Calculations on Sn2GeSiO8 [I-4] with PBEsol yield a total (electronic + ionic) dielectric constant of 18.8.
Calculations on Mg2Cd2SeTe3 [Fmm2] (biaxial ε∥ = +1.6%, (001) plane) with PBEsol (remark: doubtful) yield a total (electronic + ionic) dielectric constant of 9.6.
Calculations on CsRbCl2 [P4/mmm] (biaxial ε∥ = +2%, (001) plane) with PBE yield a total (electronic + ionic) dielectric constant of 12.0.
Calculations on Mg2ZnO3 [P-3m1] (biaxial ε∥ = +0.75%, (0001) plane) with PBEsol yield a total (electronic + ionic) dielectric constant of 14.5.
Calculations on AgAlO2 [Pna21] (-1.2% biaxial strain in the (010) plane) with PBEsol (remark: doubtful) yield a total (electronic + ionic) dielectric constant of 9.5.
Calculations on LiF [F-43m] with LDA yield a total (electronic + ionic) dielectric constant of 4.1. Measurements on LiF (cubic, Fm-3m) find a static permittivity of 9.
Calculations on InAlN2 [P3m1] with PBEsol (remark: doubtful) yield a total (electronic + ionic) dielectric constant of 11.0.
With PBEsol, we obtain for wurtzite AlSb [P6_3mc] (biaxial ε∥ = -0.75%, (10-10) plane) (remark: doubtful) a total (electronic + ionic) dielectric constant of 12.9. Measurements on unstrained AlSb (zincblende, F-43m) find a static permittivity of 11.
With PBEsol, we obtain for GaAlP2 [P3m1] ([11-20] axis strained by -3%, remaining dimensions unchanged) a total (electronic + ionic) dielectric constant of 11.4.
With PBEsol, we obtain for Mg3ZnO4 [Pmm2] (+0.75% biaxial strain in the (010) plane) a total (electronic + ionic) dielectric constant of 8.5.
With PBEsol, we obtain for ScInAl2N4 [P3m1] (P = 1.5 GPa) a total (electronic + ionic) dielectric constant of 11.2.
With PBEsol, we obtain for Ca2AsCl [P3m1] (-1.5% biaxial strain in the (0001) plane) a total (electronic + ionic) dielectric constant of 9.8.
With PBE+D3(BJ), we obtain for rhombohedral SbI3 a total (electronic + ionic) dielectric constant of 16.1. In experiments on it, the static permittivity is 9.1 (at 375 MHz).
With PBEsol, we obtain for fluorite-type SiO2 [Fm-3m] a total (electronic + ionic) dielectric constant of 35.1. As measured, SiO2 (amorphous, fused quartz) has a static permittivity of 3.9 (at 1 MHz).
With PBE, we obtain for Cd2SSe [R3m] (remark: doubtful) a total (electronic + ionic) dielectric constant of 11.7.
With r2SCAN, we obtain for rock-salt BaS a total (electronic + ionic) dielectric constant of 13.1. When it is measured, the static permittivity is 11.3.
Calculations on rorisite (CaFCl) with r2SCAN+D3(BJ) yield a total (electronic + ionic) dielectric constant of 9.3.
With PBE+D3(BJ), we obtain for HfSnS4 [P-3m1] (P = 0.5 GPa) a total (electronic + ionic) dielectric constant of 22.3.
Calculations on hexagonal CdS with PBEsol (remark: doubtful) yield a total (electronic + ionic) dielectric constant of 9.6. When it is measured, the static permittivity is 8.9 (300 K).
With LDA, we obtain for marcasite FeS2 [Pnnm] (remark: doubtful) a total (electronic + ionic) dielectric constant of 26.9. As measured, FeS2 (Pa-3) has a static permittivity of 26.31 (infrared reflectivity oscillator fit).
Calculations on ScInN2 [R3m] with PBE (remark: doubtful) yield a total (electronic + ionic) dielectric constant of 13.0.
With PBE, we obtain for CdZn2Te3 [P3m1] (under uniaxial strain of -2% in the [1-100] direction) (remark: doubtful) a total (electronic + ionic) dielectric constant of 12.4.
With PBE, we obtain for MgScAlO4 [R3m] a total (electronic + ionic) dielectric constant of 13.5.
Calculations on w-AlN (under uniaxial strain of +2% in the [0001] direction) with BLYP yield a total (electronic + ionic) dielectric constant of 8.8. In the lab, unstrained AlN (hexagonal, P63mc) shows a static permittivity of 8.5.